Computed values

1. Ba5Nb2.5Ta1.5O15 in P-3m1, random alloy: HSE06 calculated energy gap including spin-orbit interaction 4.18 eV, calculated E_g (direct) 4.27 eV, calculated E_g bowing factor 0.40 eV, bowing parameter with spin-orbit coupling 0.28 eV
2. 4H-carborundum in P63mc, Ga_{Si}-O_{C} complex: HSE06 ε(0/+) − E_v 2.77 eV, E_c − ε(0/+) 0.37 eV, ε(-/0) − E_v 2.95 eV, E_c − ε(-/0) 0.19 eV
3. manganese tin vanadium fluoride (MnSnVF6) in P-31c, (10-12) face, terminated by 2 F, with 2 F and MnV beneath: r2SCAN+U calculated band gap at the surface 1.75 eV
4. tantalum telluride (TaTe5) in Cmcm, (001) face, Te-terminated, with Te and TaTe beneath: r2SCAN+rVV10 surface energy σ 0.24 J/m^2